DFT results

r²SCAN predicts that SrCaAu₂As₂ [P3̄m1, #164] has a G of 34.5 GPa, a Young's modulus (Y) of 88.2 GPa, a Poisson coefficient of 0.28, a crystallographic density Dx of 7.90 g/cm³, a bulk modulus of 61.0 GPa and a universal elastic anisotropy (AU) of 0.71.
r²SCAN gives AuGeS [Pca2₁, #29] a total DOS at the Fermi energy calculated with SOC of 0.29 per eV per atom.